Calculated properties

Calculations on Sc2NiSi (Amm2, No. 38) with PBE yield an average volume per atom of 17.6 Å³/atom.
Calculations on LiTlPo (Pnma, No. 62) with r2SCAN+rVV10 yield an average volume per atom of 28.6 Å³/atom.
With HSEsol, we obtain for Li2BaGeS4 (I-42m, No. 121) an average volume per atom of 21.8 Å³/atom.
With r2SCAN+rVV10, we obtain for NaTiBr4 (P21/c, No. 14) an average volume per atom of 27.5 Å³/atom.
With r2SCAN+rVV10, we obtain for Cu3SiBS5 (P1, No. 1) an average volume per atom of 15.8 Å³/atom.
With r2SCAN, we obtain for LaYCl6 (P-1, No. 2) an average volume per atom of 25.7 Å³/atom.
With r2SCAN, we obtain for CsIrSn4 (I4/mcm) an average volume per atom of 32.2 Å³/atom.
With PBE, we obtain for SrSn2 (Fd-3m, No. 227) an average volume per atom of 94.2 Å³/atom.
Calculations on Cs2BaSrI6 (R3) with r2SCAN+rVV10 yield an average volume per atom of 52.6 Å³/atom.
Calculations on BaAu2Si2 (I4/mmm) with r2SCAN yield an average volume per atom of 22.1 Å³/atom.
Calculations on TaNi6In (P4/mmm) with r2SCAN yield an average volume per atom of 12.3 Å³/atom.
With r2SCAN, we obtain for Li2BaO2 (P-3m1, No. 164) an average volume per atom of 13.8 Å³/atom.
Calculations on K2LiCu3S4 (C222) with r2SCAN yield an average volume per atom of 19.3 Å³/atom.
With r2SCANh, we obtain for BaAl2GeS6 (P1, No. 1) an average volume per atom of 23.5 Å³/atom.
With PBE, we obtain for monoclinic Fe(SO4)(OH) (C2/c) an average volume per atom of 11.4 Å³/atom.
Calculations on CsNbBr6 (F-43m) with r2SCAN+rVV10 yield an average volume per atom of 36.9 Å³/atom.